Computed values

1. Si(111) covered by 1 ML H (one per top Si atom), etch step (*Si)GeF3 + HF(g) + H2O(g) → *SiH + GeF4(g) + H2O(g) (HF breaking the last Ge-Si back bond, with H2O as the proton's relay), A = 1.15 nm² per surface cell: r²SCAN+rVV10 zero-point correction to the activation barrier (from the adsorbed state) -0.13 eV, zero-point correction to the transition-state energy (relative to the separated reactants) 0.05 eV, zero-point correction to the co-adsorption energy of both molecules before reaction 0.18 eV, zero-point correction to the reaction energy (from the separated reactants to the separated products) 0.01 eV
2. m-HfO2(-111), clean surface, etch step *Hf + *OH + HCl(g) → *Hf-Cl + H2O(g) (HCl turning OH into H2O; once the site has reacted with 1 HCl), A = 1.31 nm² per surface cell: r²SCAN+rVV10 zero-point correction to the activation barrier (from the adsorbed state) 0.02 eV, zero-point correction to the transition-state energy (relative to the separated reactants) 0.04 eV, zero-point correction to the adsorption energy before reaction 0.02 eV
3. amorphous Ta2O5 with a surface OH concentration of 4.7 per nm², reaction O-H* + AlMe2(OiPr) → O-AlMe(OiPr)* + CH4 (first ligand exchange), lateral cell area of 1.27 nm²: r²SCAN+rVV10 (remark: one patch of a glass that a learned potential made; the saddle covers only part of the step) zero-point correction to the activation barrier (from the adsorbed state) -0.09 eV, zero-point correction to the transition-state energy (relative to the separated reactants) -0.07 eV
4. α-cristobalite SiO2(101) with 4.9 single silanols per nm², reaction O-HfI3* + H2S → O-HfI2(SH)* + HI (co-reactant's ligand exchange; following O-H* + HfI4 → O-HfI3* + HI; the grafted Hf is bonded to one O and one OH of the surface), 1.63 nm² cell: r²SCAN+rVV10 zero-point correction to the activation barrier (from the adsorbed state) -0.02 eV, zero-point correction to the transition-state energy (relative to the separated reactants) 0.03 eV, zero-point correction to the adsorption energy before reaction 0.05 eV, zero-point correction to the reaction energy (from the separated reactants to the separated products) -0.03 eV
5. clean silicon (001) surface with a 2×1 reconstruction, reaction SiHCl3(g) → SiCl3* + H* (dissociative adsorption; SiCl3 goes to the Ge atom and H to the Si atom) at the two atoms of one dimer (bare Si and bare Ge), lateral cell area of 2.36 nm²: r²SCAN+rVV10 zero-point correction to the activation barrier (from the adsorbed state) -0.01 eV, zero-point correction to the transition-state energy (relative to the separated reactants) -0.02 eV, zero-point correction to the adsorption energy before reaction -0.01 eV, zero-point correction to the reaction energy (from the separated reactants to the product) 0.02 eV
6. Ge(001)-(2×1):H, reaction H* + H* → H2(g) (recombinative desorption) with one atom from each of two neighbouring top atoms that aren't dimerised (GeH-H and SnH-H), lateral cell area of 2.56 nm²: r²SCAN+rVV10 zero-point correction to the activation barrier -0.06 eV, zero-point correction to the reaction energy (to the separated products) -0.11 eV
7. clean germanium (001) surface with a 2×1 reconstruction, reaction SiH4(g) → SiH3* + H* (dissociative adsorption; SiH3 goes to the Sn atom and H to the Ge atom) at the two atoms of one dimer (bare Ge and bare Sn), lateral cell area of 2.56 nm²: r²SCAN+rVV10 (remark: the saddle covers only part of the step) zero-point correction to the activation barrier (from the adsorbed state) -0.04 eV, zero-point correction to the transition-state energy (relative to the separated reactants) -0.01 eV
8. β-Si3N4(0001) with mixed NH2 (6.0 per nm²) and NH (6.0 per nm²) termination, reaction N-H* + Zr(NMe2)4 → N-Zr(NMe2)3* + HNMe2 (first ligand exchange), lateral cell area of 1.50 nm²: r²SCAN+rVV10 zero-point correction to the activation barrier (from the adsorbed state) -0.11 eV, zero-point correction to the transition-state energy (relative to the separated reactants) -0.10 eV, zero-point correction to the adsorption energy before reaction 0.01 eV, zero-point correction to the reaction energy (from the separated reactants to the separated products) 0.04 eV
9. clean silicon (001) surface with a 2×1 reconstruction, reaction N (adatom) + Si (top layer) → N (top layer) + Si (adatom) (an adatom's exchange into the top layer), lateral cell area of 2.36 nm²: r²SCAN+rVV10 (remark: a bare dimer is flat rather than buckled in some state; its electronic state is in doubt) zero-point correction to the activation barrier -0.05 eV
10. hydrogen-covered AlN(0001), reaction AlCl3(g) + H* → AlCl2* + HCl(g) (exchange with a surface group; the molecule's Cl atom bonds to the surface group's H atom, and the rest of the molecule stays on the surface) at a surface Al atom, three out of four top-layer atoms carry H, 1.00 nm² simulation cell: r²SCAN+rVV10 zero-point correction to the activation barrier (from the adsorbed state) -0.11 eV, zero-point correction to the transition-state energy (relative to the separated reactants) -0.04 eV, zero-point correction to the adsorption energy before reaction 0.07 eV, zero-point correction to the reaction energy (from the separated reactants to the separated products) -0.02 eV